Compound	Symmetry	Theory	Result
TlMnNpS4	P21/m	r²SCAN	6s orbital population per Tl atom (occupied states) 1.9; DOS-weighted average of E − EF over occupied Tl 6s states -4.50 eV; 6p orbital population per Tl atom (occupied states) 0.8; 3d orbital population per Mn atom (occupied states) 5.3; DOS-weighted average of E − EF over occupied Mn 3d states -3.15 eV; 6d orbital population per Np atom (occupied states) 2.2
rhombohedral FeTi2(PO4)3	R-3c, rhombohedral	r²SCAN+U	3d orbital population per Fe atom (occupied states) 6.1; centroid of the occupied Fe 3d PDOS (E_VBM = 0) -5.07 eV; 3d orbital population per Ti atom (occupied states) 2.0; centroid of the occupied Ti 3d PDOS (E_VBM = 0) -5.19 eV; 3p orbital population per P atom (occupied states) 1.0; centroid of the occupied P 3p PDOS (E_VBM = 0) -7.97 eV
hexagonal Sn2TaS2	P6_3/mmc, hexagonal	r²SCAN+rVV10	5s orbital population per Sn atom (occupied states) 1.7; DOS-weighted average of E − EF over occupied Sn 5s states -6.29 eV; 5p orbital population per Sn atom (occupied states) 2.2; DOS-weighted average of E − EF over occupied Sn 5p states -3.21 eV; 5d orbital population per Ta atom (occupied states) 3.9; 3p orbital population per S atom (occupied states) 4.5
PbZnF6	R-3	r²SCAN	6s orbital population per Pb atom (occupied states) 0.8; centroid of the occupied Pb 6s PDOS (E_VBM = 0) -6.80 eV; 6p orbital population per Pb atom (occupied states) 0.6; centroid of the occupied Pb 6p PDOS (E_VBM = 0) -3.40 eV; 3d orbital population per Zn atom (occupied states) 9.9; centroid of the occupied Zn 3d PDOS (E_VBM = 0) -2.47 eV
monoclinic K2ThF7	C2/c, monoclinic	r²SCAN	2p orbital population per F atom (occupied states) 5.5; centroid of the occupied F 2p PDOS (E_VBM = 0) -1.35 eV
orthorhombic LaTc2C2	Fddd, orthorhombic	r²SCAN	5d orbital population per La atom (occupied states) 2.1; 4f orbital population per La atom (occupied states) 0.2; DOS-weighted average of E − EF over occupied La 4f states -1.67 eV; 4d orbital population per Tc atom (occupied states) 6.0; DOS-weighted average of E − EF over occupied Tc 4d states -2.87 eV; 2p orbital population per C atom (occupied states) 3.1
monoclinic Rb2CdPH	P2_1/m, monoclinic	r²SCAN+rVV10	1s orbital population per H atom (occupied states) 1.6; centroid of the occupied H 1s PDOS (E_VBM = 0) -3.17 eV
tetragonal YNi2B2C	I4/mmm, tetragonal	r²SCAN	2p orbital population per C atom (occupied states) 3.3; DOS-weighted average of E − EF over occupied C 2p states -5.04 eV
rhombohedral Fr4MnSb2Cl12	R-3m, rhombohedral	r²SCAN+U+rVV10	3d orbital population per Mn atom (occupied states) 5.2; centroid of the occupied Mn 3d PDOS (E_VBM = 0) -3.22 eV; 5s orbital population per Sb atom (occupied states) 1.9; centroid of the occupied Sb 5s PDOS (E_VBM = 0) -7.58 eV; 5p orbital population per Sb atom (occupied states) 2.0; 3p orbital population per Cl atom (occupied states) 5.6
cubic TiCr2Mn	F-43m, cubic	r²SCAN	3d orbital population per Ti atom (occupied states) 3.0; DOS-weighted average of E − EF over occupied Ti 3d states -1.72 eV; 3d orbital population per Cr atom (occupied states) 5.1; DOS-weighted average of E − EF over occupied Cr 3d states -2.22 eV; 3d orbital population per Mn atom (occupied states) 5.8; DOS-weighted average of E − EF over occupied Mn 3d states -2.32 eV
C10H8O4	P-1	r²SCAN+rVV10	2p orbital population per C atom (occupied states) 2.5; centroid of the occupied C 2p PDOS (E_VBM = 0) -5.61 eV; 1s orbital population per H atom (occupied states) 0.6; centroid of the occupied H 1s PDOS (E_VBM = 0) -6.40 eV; 2p orbital population per O atom (occupied states) 4.4; centroid of the occupied O 2p PDOS (E_VBM = 0) -5.15 eV
monoclinic Ta12NbO33	C2, monoclinic	r²SCAN	5d orbital population per Ta atom (occupied states) 2.3; DOS-weighted average of E − EF over occupied Ta 5d states -3.79 eV; 4d orbital population per Nb atom (occupied states) 2.6; DOS-weighted average of E − EF over occupied Nb 4d states -3.40 eV; 2p orbital population per O atom (occupied states) 4.9; DOS-weighted average of E − EF over occupied O 2p states -2.49 eV
Li4NiCo3(PO4)4	Pm	r²SCAN+U	2p orbital population per O atom (occupied states) 5.1; centroid of the occupied O 2p PDOS (E_VBM = 0) -3.94 eV
cubic MnCuZnGa	F-43m, cubic	r²SCAN	4s orbital population per Ga atom (occupied states) 1.4; DOS-weighted average of E − EF over occupied Ga 4s states -7.51 eV; 4p orbital population per Ga atom (occupied states) 3.2; DOS-weighted average of E − EF over occupied Ga 4p states -3.88 eV
rhombohedral Ba2RhCuGa6	R-3m, rhombohedral	r²SCAN	5p orbital population per Ba atom (occupied states) 5.9; DOS-weighted average of E − EF over occupied Ba 5p states -13.94 eV; 4d orbital population per Rh atom (occupied states) 8.4; DOS-weighted average of E − EF over occupied Rh 4d states -2.86 eV; 3d orbital population per Cu atom (occupied states) 9.7; DOS-weighted average of E − EF over occupied Cu 3d states -3.47 eV
monoclinic C14H14O7Zn	P2_1, monoclinic	r²SCAN+rVV10	3d orbital population per Zn atom (occupied states) 10; centroid of the occupied Zn 3d PDOS (E_VBM = 0) -5.02 eV; 1s orbital population per H atom (occupied states) 0.6; centroid of the occupied H 1s PDOS (E_VBM = 0) -6.24 eV; 2p orbital population per C atom (occupied states) 2.7; centroid of the occupied C 2p PDOS (E_VBM = 0) -5.20 eV
rhombohedral Y3Fe2Co7	R-3m, rhombohedral	r²SCAN	4d orbital population per Y atom (occupied states) 2.4; DOS-weighted average of E − EF over occupied Y 4d states -2.51 eV; 3d orbital population per Fe atom (occupied states) 6.7; DOS-weighted average of E − EF over occupied Fe 3d states -3.03 eV; 3d orbital population per Co atom (occupied states) 7.8; DOS-weighted average of E − EF over occupied Co 3d states -2.47 eV
monoclinic NaY(IO3)4	Cc, monoclinic	r²SCAN+rVV10	4d orbital population per Y atom (occupied states) 1.1; centroid of the occupied Y 4d PDOS (E_VBM = 0) -3.39 eV; 5p orbital population per I atom (occupied states) 2.2; centroid of the occupied I 5p PDOS (E_VBM = 0) -5.08 eV; 2p orbital population per O atom (occupied states) 4.9; centroid of the occupied O 2p PDOS (E_VBM = 0) -2.32 eV
Ba3AuZn3	C2/m	r²SCAN	5p orbital population per Ba atom (occupied states) 6.0; DOS-weighted average of E − EF over occupied Ba 5p states -14.28 eV; 5d orbital population per Au atom (occupied states) 9.8; DOS-weighted average of E − EF over occupied Au 5d states -4.77 eV; 3d orbital population per Zn atom (occupied states) 10; DOS-weighted average of E − EF over occupied Zn 3d states -7.40 eV
rhombohedral C12H30IN6NaO6	R-3, rhombohedral	r²SCAN+rVV10	1s orbital population per H atom (occupied states) 0.6; centroid of the occupied H 1s PDOS (E_VBM = 0) -5.67 eV; 5p orbital population per I atom (occupied states) 5.7; centroid of the occupied I 5p PDOS (E_VBM = 0) -0.14 eV
tetragonal Cs2TeCl4F2	I4/mmm, tetragonal	r²SCAN+rVV10	3p orbital population per Cl atom (occupied states) 5.5; centroid of the occupied Cl 3p PDOS (E_VBM = 0) -2.34 eV; 2p orbital population per F atom (occupied states) 5.6; centroid of the occupied F 2p PDOS (E_VBM = 0) -3.87 eV
orthorhombic Rb2CePd3S6	Fmmm, orthorhombic	r²SCAN+rVV10	4p orbital population per Rb atom (occupied states) 6.0; centroid of the occupied Rb 4p PDOS (E_VBM = 0) -10.30 eV; 5d orbital population per Ce atom (occupied states) 2.2; 4f orbital population per Ce atom (occupied states) 1.0; centroid of the occupied Ce 4f PDOS (E_VBM = 0) -0.84 eV; 4d orbital population per Pd atom (occupied states) 8.8
orthorhombic Tl2CuHgBr5	Cmc2_1, orthorhombic	r²SCAN+rVV10	6s orbital population per Tl atom (occupied states) 2.0; centroid of the occupied Tl 6s PDOS (E_VBM = 0) -4.53 eV; 6p orbital population per Tl atom (occupied states) 0.9; 3d orbital population per Cu atom (occupied states) 9.8; centroid of the occupied Cu 3d PDOS (E_VBM = 0) -0.80 eV; 5d orbital population per Hg atom (occupied states) 10
rhombohedral As4Te3	R-3m, rhombohedral	r²SCAN+rVV10	4s orbital population per As atom (occupied states) 1.9; DOS-weighted average of E − EF over occupied As 4s states -11.18 eV; 4p orbital population per As atom (occupied states) 3.1; DOS-weighted average of E − EF over occupied As 4p states -4.31 eV; 5s orbital population per Te atom (occupied states) 1.9; DOS-weighted average of E − EF over occupied Te 5s states -11.66 eV
monoclinic Ca5Ti2N6	C2/c, monoclinic	r²SCAN	3d orbital population per Ti atom (occupied states) 2.4; centroid of the occupied Ti 3d PDOS (E_VBM = 0) -1.92 eV; 2p orbital population per N atom (occupied states) 4.5; centroid of the occupied N 2p PDOS (E_VBM = 0) -1.43 eV
monoclinic CaYO2(O2)	Cm, monoclinic	r²SCAN	4d orbital population per Y atom (occupied states) 1.2; centroid of the occupied Y 4d PDOS (E_VBM = 0) -1.98 eV; 2p orbital population per O atom (occupied states) 4.6; centroid of the occupied O 2p PDOS (E_VBM = 0) -2.42 eV
triclinic C8H10CuN8O6	P-1, triclinic	r²SCAN+rVV10	3d orbital population per Cu atom (occupied states) 9.3; centroid of the occupied Cu 3d PDOS (E_VBM = 0) -2.28 eV; 2p orbital population per C atom (occupied states) 2.5; centroid of the occupied C 2p PDOS (E_VBM = 0) -5.57 eV; 2p orbital population per O atom (occupied states) 4.5; centroid of the occupied O 2p PDOS (E_VBM = 0) -3.95 eV
hexagonal Ca2YCu9	P6_3/mmc, hexagonal	r²SCAN	4d orbital population per Y atom (occupied states) 2.2; DOS-weighted average of E − EF over occupied Y 4d states -2.72 eV; 3d orbital population per Cu atom (occupied states) 9.8; DOS-weighted average of E − EF over occupied Cu 3d states -3.21 eV
tetragonal TiPd12Bi3	P4/mmm, tetragonal	r²SCAN	6p orbital population per Bi atom (occupied states) 3.0; DOS-weighted average of E − EF over occupied Bi 6p states -4.63 eV
orthorhombic Ca3Mg2In	Cmmm, orthorhombic	r²SCAN	5s orbital population per In atom (occupied states) 1.7; DOS-weighted average of E − EF over occupied In 5s states -5.16 eV; 5p orbital population per In atom (occupied states) 3.4; DOS-weighted average of E − EF over occupied In 5p states -1.33 eV
hexagonal Nb4VS8	P6_3/mmc, hexagonal	r²SCAN	4d orbital population per Nb atom (occupied states) 4.1; 3d orbital population per V atom (occupied states) 3.7; DOS-weighted average of E − EF over occupied V 3d states -2.09 eV; 3p orbital population per S atom (occupied states) 4.4; DOS-weighted average of E − EF over occupied S 3p states -3.77 eV
trigonal LiGaSnF6	P312, trigonal	r²SCAN	5p orbital population per Sn atom (occupied states) 0.6; centroid of the occupied Sn 5p PDOS (E_VBM = 0) -4.70 eV; 2p orbital population per F atom (occupied states) 5.6; centroid of the occupied F 2p PDOS (E_VBM = 0) -4.03 eV